Calculated properties

formula & space group & case & theory & remark & result \\
\hline
inverse trirutile Cr2O6Te & - & (0 0 1) surface, film thickness 13.7 Å & r2SCAN+rVV10 & - & largest spin moment on one atom 2.568 μB \\
monoclinic Ga4O8Si & C2/m & (0 0 1) surface, film thickness 15.1 Å & r2SCAN+D3(BJ) & doubtful: it includes the strain energy of another functional's geometry & surface energy 1.83 J/m² \\
tetragonal AlRu2Sc3 & P4/mmm & (1 0 1) surface, film thickness 9.2 Å & r2SCAN+SOC & - & surface energy 2.11 J/m² \\
rhombohedral Al3Ga2N3P2 & R3m & Si_P (next to 1 Al and 3 Ga), 1 of 8 replaced & r2SCAN+SOC & - & density of states within about 0.4 eV of the Fermi level 0.090 states/eV per atom \\